DFT results

r²SCAN+rVV10 predicts that Pnma PtSi(100) on P63mc GaN(10-10) (remark: this method failed a lab check: work of separation) has a W_sep of 2.23 J m⁻².

r²SCAN+rVV10 gives rock-salt LiF (100) covered by anti-ThCr2Si2-type Gd2BiO2 (001) (remark: this method failed a lab check: work of separation) a W_sep of 0.222 J m⁻².

r²SCAN+rVV10 predicts that monoclinic SrBi2O4 (100) covered by cubic BaF2 (110) has a W_sep of 0.430 J m⁻², a shortest nearest-neighbor distance across the interface of 2.96 Å and an interface dipole potential of -0.336 eV.

r²SCAN+rVV10 gives tetragonal GeO2 (100) covered by anti-ThCr2Si2-type La2BiO2 (101) (remark: this method failed a lab check: work of separation) a W_sep of 1.08 J m⁻².

a dielectric-dependent hybrid with spin–orbit coupling predicts that the β-Ga2O3/β-Al0.75Ga1.25O3 heterojunction on β-Ga2O3(−201) has a ΔE_c (β-Al0.75Ga1.25O3 relative to β-Ga2O3) of 0.594 eV, a theoretical band gap E_g of β-Ga2O3 of 5.05 eV and a theoretical band gap E_g of β-Al0.75Ga1.25O3 of 5.73 eV.

r²SCAN+rVV10 with HSE06 band edges predicts that the rhombohedral NaBiO3 (0001)/cubic NaCl (100) interface has a ΔE_v (NaBiO3 relative to NaCl) of -0.0766 eV and a ΔE_c (NaBiO3 relative to NaCl) of -4.13 eV.

DFT (r2SCAN) gives ZrN on a Ge (111) substrate an interface energy E_int of 1.80 J m⁻².

In the lab, WB (I41/amd) shows a density of 15.734 g/cm³ (X-ray density). In the lab, WB (tetragonal, I41/amd) shows a cohesive energy of 7.73 eV per atom (atomization energy from thermochemical data at 298 K). DFT (r2SCAN) predicts that tungsten monoboride (space group No. 225) has a mass density of 14.65 g/cc, an E_hull (compound itself excluded from the hull) of 249 meV per atom, a cohesive energy per atom of 7.21 eV per atom and a N(E_F) of 0.48 per eV per atom.

PBE0 predicts that Li3Zn2Be8B3O16 (space group No. 81) has a bandgap calculated with the PBE0 hybrid functional of 7.99 eV.

r²SCAN+rVV10 with HSE06 band edges gives the hexagonal LaGa2 (0001)/orthorhombic BaBr2 (001) contact (remark: this method failed a lab check: a barrier's change between two metals on one substrate) an n-type barrier height of 0.299 eV and a p-type barrier height of 4.89 eV.

r²SCAN+rVV10 predicts that orthorhombic SrZrO3 (010) covered by cubic Ir (100) (remark: this method failed a lab check: work of separation) has a W_sep of 1.94 J m⁻².

r²SCAN+rVV10 with HSE06 band edges predicts that C2/m CuAl(10-1) on Pnma Sr2Si(010) (remark: this method failed a lab check: a barrier's change between two metals on one substrate) has an n-type barrier height of 0.143 eV and a p-type barrier height of 0.649 eV.

r²SCAN+rVV10 predicts that zinc-blende ZnTe (110) covered by cubic NaCl (100), fit 2 has a W_sep of 0.155 J m⁻², a shortest nearest-neighbor distance across the interface of 2.46 Å and an interface dipole potential of -0.431 eV.

r²SCAN+rVV10 with HSE06 band edges predicts that WTe2 on PtTe2 has a ΔE_c (WTe2 relative to PtTe2) of 0.227 eV.

r²SCAN+rVV10 with HSE06 band edges predicts that the orthorhombic LiB3O5 (100)/β-TeO3 (01-12) interface has a ΔE_v (LiB3O5 relative to TeO3) of 0.121 eV and a ΔE_c (LiB3O5 relative to TeO3) of 5.39 eV.

r²SCAN+rVV10 with HSE06 band edges predicts that the cubic RbCl (100)/monoclinic ZrO2 (11-1) interface has a ΔE_v (RbCl relative to ZrO2) of -0.207 eV and a ΔE_c (RbCl relative to ZrO2) of 0.884 eV.

r²SCAN+rVV10 with HSE06 band edges gives Pm-3m KMgF3(110) on Ima2 Sr2In2O5(100) a ΔE_v (KMgF3 relative to Sr2In2O5) of -4.68 eV and a ΔE_c (KMgF3 relative to Sr2In2O5) of 2.82 eV.

r²SCAN+rVV10 predicts that trigonal CaMg2As2 (0001) covered by cubic KMgF3 (110) has a W_sep of 0.693 J m⁻², a shortest nearest-neighbor distance across the interface of 1.95 Å and an interface dipole potential of -0.317 eV.

r²SCAN+rVV10 gives hexagonal WS2 (0001) covered by trigonal MgO2H2 (0001) a W_sep of 0.310 J m⁻², a shortest nearest-neighbor distance across the interface of 2.76 Å and an interface dipole potential of -0.386 eV.

r²SCAN+rVV10 predicts that cubic MgS (100) covered by orthorhombic GeS (100) has a W_sep of 0.338 J m⁻², a shortest nearest-neighbor distance across the interface of 3.07 Å and an interface dipole potential of 0.258 eV.

r²SCAN+rVV10 gives Re (0001) on top of TaC (001) a W_sep of 3.70 J m⁻², an adhesion work (no more than twice the surface energy of the metal) of 3.70 J m⁻², a contact angle θ of 81.1 ° and an interfacial spacing d of 1.64 Å.

r²SCAN+rVV10 with HSE06 band edges gives the rock-salt LiF (100)/tetragonal Ga2AsP (001) [zincblende (100)] interface a ΔE_v (LiF relative to Ga2AsP) of -5.66 eV and a ΔE_c (LiF relative to Ga2AsP) of 4.43 eV.

r²SCAN+rVV10 with HSE06 band edges gives the cubic ZnAl2O4 (100)/monoclinic Al2O3 (100) interface a ΔE_v (ZnAl2O4 relative to Al2O3) of -2.17 eV and a ΔE_c (ZnAl2O4 relative to Al2O3) of -2.77 eV.

DFT (r2SCAN) gives Rh on an In2AsP (110) substrate an interface energy E_int of -0.547 J m⁻².

r²SCAN+rVV10 with HSE06 band edges gives a bilayer with SnSe2 on top of TeO2 a ΔE_c (SnSe2 relative to TeO2) of -2.08 eV.

r²SCAN+rVV10 predicts that Ir (001) on top of BeAl2O4 (100) (remark: this method failed a lab check: a work of adhesion's change between two substrates) has a W_sep of 1.99 J m⁻², an adhesion work (no more than twice the surface energy of the metal) of 1.99 J m⁻² and a contact angle θ of 116 °.

r²SCAN+rVV10 with HSE06 band edges gives the cubic CsF (100)/cubic BaSnO3 (100) interface a ΔE_v (CsF relative to BaSnO3) of -2.34 eV and a ΔE_c (CsF relative to BaSnO3) of 2.42 eV.

r²SCAN+rVV10 predicts that Fm-3m Ir(110) on P42/mnm SnO2(100) has a shortest nearest-neighbor distance across the interface of 1.95 Å and an interface dipole potential of -1.66 eV.

r²SCAN+rVV10 predicts that cubic CoGa (110) covered by fcc Au (110) has a W_sep of 2.88 J m⁻², a shortest nearest-neighbor distance across the interface of 2.64 Å and a work function of Au minus that of CoGa of 0.0489 eV.

r²SCAN+rVV10 gives cubic AlAs (110) covered by cubic Ca3BiN (110) a W_sep of 0.635 J m⁻², a shortest nearest-neighbor distance across the interface of 2.89 Å and an interface dipole potential of -1.94 eV.

r²SCAN+rVV10 with HSE06 band edges predicts that the cubic NaBr (100)/hexagonal K3P (0001) interface has a ΔE_v (NaBr relative to K3P) of -4.34 eV and a ΔE_c (NaBr relative to K3P) of 0.120 eV.

r²SCAN+rVV10 with HSE06 band edges predicts that Fm-3m LiF(100) on I41/amd HfSiO4(100) has a ΔE_v (LiF relative to HfSiO4) of -2.42 eV and a ΔE_c (LiF relative to HfSiO4) of 2.14 eV.